Calculated properties

compound & space group & case & theory & result \\
\hline
Pb$_{3}$Se$_{2}$Te & C2/c & -2.4% biaxial strain in the (100) plane & GFN1-xTB (tight binding) & elastic strain energy 8.358 meV atom⁻¹; mean in-plane stress σ$_{∥}$ (positive = tensile) -1.967 GPa \\
BaSrTi2O6 & Pm & -1.2% biaxial strain in the (001) plane & DFT-PBE & effective mass of electrons 0.74 m_e \\